formula & symmetry & case & method & result \\
\hline
AlB2-type ZrB2 & P6/mmm & Ga substituting for Zr, 1 in 8 & DFT-r2SCAN & unit-cell parameter a 3.135 Å; c-axis lattice parameter 3.590 Å; avg. dopant–NN distance (12 neighbors) 2.556 Å; ΔV_atom/V_atom -0.946 % \\
Ti2Ni2Ga & P4/mbm & - & DFT-r2SCAN & unit-cell parameter a 6.705 Å; c-axis lattice parameter 3.036 Å \\
orthorhombic Cu2GeSe3 & - & Sn dopant on a Ge site, 1 in 5 & DFT-r2SCAN & unit-cell parameter a 4.002 Å; b lattice parameter 11.80 Å; c-axis lattice parameter 5.564 Å; avg. dopant–NN distance (4 neighbors) 2.597 Å; ΔV_atom/V_atom 1.538 % \\
monoclinic Mg2RhCoSb2 & No. 15 & Pb dopant on a Sb site, 1 in 8 & DFT-r2SCAN & unit-cell parameter a 8.572 Å; b lattice parameter 12.44 Å; c-axis lattice parameter 6.023 Å; avg. dopant–NN distance (10 neighbors) 2.941 Å; ΔV_atom/V_atom 0.631 % \\